DFT results

Formula  Symmetry  System  Functional  Remark  Result
tetragonal YLa2O2  I4/mmm  -  DFT-LDA  -  electronic density of states near the Fermi level (within about 0.2 eV) 1.629 states/eV per atom
rhombohedral IrFe2B3  R32  -  HISS  -  electronic density of states near the Fermi level (within about 0.2 eV) 0.304 states/eV per atom
tetragonal AlNi6Se2  I4mm  -  revTPSS  doubtful: the average over energy may be far from the value at the Fermi level itself, and can even change the other way  electronic density of states near the Fermi level (within about 0.2 eV) 0.632 states/eV per atom
tetragonal GaAl2P2As  I4mm  -  HSE03  -  electronic density of states near the Fermi level (within about 0.2 eV) 0.343 states/eV per atom
monoclinic In2Ni2Eu  C2/m  -  PBEsol+SOC  -  electronic density of states near the Fermi level (within about 0.2 eV) 1.376 states/eV per atom; maximum local spin moment 6.448 μB; largest single-atom μ_orb (magnitude) 0.467 μB
tetragonal Dy4SiSe3  I4/mmm  -  HSE06 hybrid DFT  -  electronic density of states near the Fermi level (within about 0.2 eV) 0.934 states/eV per atom; spin polarization near E_F -83.28 %; maximum local spin moment 5.027 μB
tetragonal IrSr2O4  I4/mmm  -  HSE06 hybrid DFT  doubtful: the cells may be in different spin or electronic states, so their differences needn't come from the stated change  electronic density of states near the Fermi level (within about 0.2 eV) 0.167 states/eV per atom; C11 154.8 GPa; C12 281.2 GPa
quaternary Heusler CoFeCrGe  -  +1.6% biaxial strain in the (001) plane, other dimensions held  DFT-LDA  -  electronic density of states near the Fermi level (within about 0.2 eV) 0.806 states/eV per atom; average band velocity magnitude at E_F 1.313 10⁵ m/s; spin polarization near E_F 97.53 %; maximum local spin moment 1.618 μB; spin-orbit-induced magnetic anisotropy energy (positive for an easy axis) -0.011 meV atom⁻¹; K_u -0.152 MJ/m³